{"compound": "isolated W adatom on strained Rh(111) (in-plane ε_xx = ε_yy = −3%)", "method": "r2SCAN+rVV10", "remark": "not checked against measurements; the slab's magnetism may be an artefact", "lowest-barrier direction's hop activation energy [eV]": 0.348}
{"compound": "individual Y atom on the (100) surface of Pt", "method": "DFT (PBEsol)", "remark": "the same calculation in r2SCAN+rVV10 missed its lab check on barriers", "lowest-barrier direction's hop activation energy [eV]": 0.883, "E_a (exchange mechanism, adatom with surface atom) [eV]": 0.979}
{"compound": "individual Os atom on the (111) surface of Ag", "method": "r2SCAN+rVV10", "remark": "this method missed its lab check on barriers", "lowest-barrier direction's hop activation energy [eV]": 0.055}
{"compound": "single Pt adatom on monolayer h-BN under 3% of biaxial tension", "method": "rev-vdW-DF2", "remark": "the same calculation in r2SCAN+rVV10 missed its lab check on barriers", "lowest-barrier direction's hop activation energy [eV]": 0.765}
{"compound": "a single V adatom on Al(111)", "method": "RPBE", "remark": "the same calculation in r2SCAN+rVV10 missed its lab check on barriers", "lowest-barrier direction's hop activation energy [eV]": 0.082}
{"compound": "isolated Ni adatom on strained Cu(111) (in-plane ε_xx = ε_yy = −3%)", "method": "r2SCAN+rVV10", "remark": "not checked against measurements; functionals disagree on its spin", "lowest-barrier direction's hop activation energy [eV]": 0.037}
{"compound": "single Co adatom on Mo(110) with 0.25 ML Zr substituted into the top layer", "method": "r2SCAN+rVV10", "remark": "not checked against measurements; functionals disagree on its spin; the added element's arrangement is assumed", "lowest-barrier direction's hop activation energy [eV]": 0.989}
{"compound": "one Fe atom adsorbed on Si(111) with each topmost Si atom capped by a single Cl", "method": "r2SCAN+rVV10", "remark": "this method missed its lab check on barriers; the adatom is metastable, as it's lower once it enters or rearranges the surface; it may sink or react before it hops", "lowest-barrier direction's hop activation energy [eV]": 0.799}